DFT results

When the reaction Zr* + 4 F* + 3 H2(g) → Zr vacancy + ZrH3F(g) + 3 HF(g) at a top Zr atom (originally bonded to already come out onto the surface, 6.4 Å from its site, and has 6 F) on fluorinated m-ZrO2(-111) with 18.0 F/nm² (after surface restructuring, in a cell of 1.33 nm²) is calculated with rev-vdW-DF2//r2SCAN+rVV10 (remark: r2SCAN+rVV10 missed its lab check on which materials etch; the surface has many rebuilt forms, and lower ones may exist; the surface is metastable, as it has a lower form), the overall reaction energy per removed atom is 9.01 eV.